DFT results

We ran r²SCAN+rVV10 on Na$_{2}$MgZnBi$_{2}$ [Ibam] and found that its VB1–VB2 splitting is 0.00 eV.
When Ba$_{4}$Pd$_{2}$O [I4/mmm] is calculated with r2SCAN meta-GGA, the plasma frequency is 2.75 eV, the rms band velocity at the Fermi level is 3.81 ×10⁵ m/s, the ρλ is 26.8 ×10⁻¹⁶ Ω m², the minimum plasma energy ħω_p is 1.98 eV, the largest intraband plasma frequency is 3.06 eV and the product of resistivity and electron mean free path along the most favourable axis is 22.8 ×10⁻¹⁶ Ω m².